Simulation summary

formula & symmetry & system & theory & remark & density of states N(E) averaged over approximately EF ± 0.4 eV [states/eV per atom] \\
\hline
Ta₂AsP & Imm2 & Si substituting for P, 1 out of 9 & r²SCAN & doubtful: the average over energy may be far from the value at the Fermi level itself, and can even change the other way & 0.200 \\
TiNbW2Al12 & Fmmm & Ga substituting for Al (next to 8 Al, 1 Nb, 1 Ti and 2 W), 1 in 24 & PBE & - & 0.310 \\
BeGeAs₂ & R3m & Si substituting for Ge, 1 out of 7 & PBE & - & 0.072 \\
Ti₂NbCN₂ & Imm2 & P substituting for N (site 2 of 2), P doping level: 10% & optB88-vdW & - & 0.418 \\